Calculated properties

* nickel disilicide in Fm-3m, self-supporting film (orientation (111), thickness 1.55 nm), atomic layers: 15, termination: Si on Ni (both surfaces), as-cut outer layer spacing: 0.78 Å: RPBE on rescaled r²SCAN geometries (remark: not checked against measurements) energy per atom relative to the bulk crystal at 0 K 0.097 eV per atom, excess energy per unit nominal surface area at 0 K 0.90 J m⁻²
* WC in P-6m2, free-standing 1.33 nm diameter [0001] nanowire, 38 atoms per repeat, as W19C19: PBEsol on rescaled r²SCAN geometries (remark: not checked against measurements; partly reconstructed from the ideal cut) energy per atom relative to the bulk crystal at 0 K 0.759 eV per atom, excess energy per unit nominal surface area at 0 K 3.91 J m⁻²
* cobalt aluminide in Pm-3m, self-supporting film (orientation (110), thickness 4.99 nm), thickness of 25 atomic planes: r²SCAN on rescaled PBEsol geometries (remark: not checked against measurements) energy per atom relative to the bulk crystal at 0 K 0.068 eV per atom, excess energy per unit nominal surface area at 0 K 2.43 J m⁻²
* Ag in Fm-3m, free-standing 0.47 nm thick (111) film, 2 atomic layers: RPBE on rescaled r²SCAN geometries (remark: not checked against measurements) energy per atom relative to the bulk crystal at 0 K 0.258 eV per atom, excess energy per unit nominal surface area at 0 K 0.54 J m⁻²
* iridium in Fm-3m, self-supporting film (orientation (100), thickness 1.73 nm), thickness of 9 atomic planes: PBEsol on rescaled r²SCAN geometries (remark: not checked against measurements) energy per atom relative to the bulk crystal at 0 K 0.334 eV per atom, excess energy per unit nominal surface area at 0 K 3.28 J m⁻²
* vanadium disilicide in P6<sub>2</sub>22, self-supporting film (orientation (10-10), thickness 0.74 nm), atomic layers: 11, termination: Si on both faces, as-cut spacing to next Si layer: 0.64 Å: PBEsol on rescaled r²SCAN geometries (remark: not checked against measurements) energy ΔE above the bulk crystal at T = 0 K with diamond-phase Si as the reservoir for atoms in excess of stoichiometry 0.444 eV per atom, excess energy per unit nominal surface area at 0 K with diamond-structure silicon as the reference for surplus atoms 2.11 J m⁻²
* platinum in Fm-3m, self-supporting film (orientation (110), thickness 1.11 nm), thickness of 8 atomic planes: RPBE on rescaled PBEsol geometries (remark: not checked against measurements) energy per atom relative to the bulk crystal at 0 K 0.286 eV per atom, excess energy per unit nominal surface area at 0 K 1.63 J m⁻²
* molybdenum in Im-3m, self-supporting film (orientation (111), thickness 0.46 nm), thickness of 5 atomic planes: r2SCAN (remark: not checked against measurements) energy per atom relative to the bulk crystal at 0 K 1.366 eV per atom, excess energy per unit nominal surface area at 0 K 3.17 J m⁻²
* nickel monosilicide in Pnma, unsupported nanowire of diameter 1.09 nm with its axis along [100], made, 40 atoms/cell, cell formula Ni<sub>20</sub>Si<sub>20</sub>: RPBE on rescaled r²SCAN geometries (remark: not checked against measurements; partly reconstructed from the ideal cut) energy per atom relative to the bulk crystal at 0 K 0.437 eV per atom, excess energy per unit nominal surface area at 0 K 1.55 J m⁻²
* NiAl in Pm-3m, free-standing 0.42 nm diameter [111] nanowire, 6 atoms per repeat, as Al3Ni3: r2SCAN (remark: not checked against measurements) energy per atom relative to the bulk crystal at 0 K 1.587 eV per atom, excess energy per unit nominal surface area at 0 K 2.31 J m⁻²
* zirconium mononitride in Fm-3m, self-supporting film (orientation (100), thickness 1.37 nm), thickness of 6 atomic planes: r2SCAN (remark: not checked against measurements) energy per atom relative to the bulk crystal at 0 K 0.167 eV per atom, excess energy per unit nominal surface area at 0 K 1.53 J m⁻²
* aluminum in Fm-3m, self-supporting film (orientation (110), thickness 1.13 nm), thickness of 8 atomic planes: RPBE on rescaled r²SCAN geometries (remark: not checked against measurements) energy per atom relative to the bulk crystal at 0 K 0.164 eV per atom, excess energy per unit nominal surface area at 0 K 0.90 J m⁻²
* scandium trialuminide in Pm-3m, self-supporting film (orientation (111), thickness 1.89 nm), thickness of 8 atomic planes: r2SCAN (remark: not checked against measurements) energy per atom relative to the bulk crystal at 0 K 0.153 eV per atom, excess energy per unit nominal surface area at 0 K 1.35 J m⁻²
* TiN in Fm-3m, free-standing 1.91 nm thick (100) film, 9 atomic layers: RPBE on rescaled r²SCAN geometries (remark: not checked against measurements) energy per atom relative to the bulk crystal at 0 K 0.064 eV per atom, excess energy per unit nominal surface area at 0 K 1.01 J m⁻²
* niobium metal in Im-3m, unsupported nanowire of diameter 0.65 nm with its axis along [100], made, 6 atoms in one repeat length: PBEsol on rescaled r²SCAN geometries (remark: not checked against measurements) energy per atom relative to the bulk crystal at 0 K 1.675 eV per atom, excess energy per unit nominal surface area at 0 K 2.43 J m⁻²
* CoSi in P213, free-standing 1.24 nm thick (110) film, 24 atomic layers, both faces Si-terminated and cut 0.58 Å above the next Co/Si layer: RPBE on rescaled r²SCAN geometries (remark: not checked against measurements) energy per atom relative to the bulk crystal at 0 K 0.200 eV per atom, excess energy per unit nominal surface area at 0 K 1.82 J m⁻²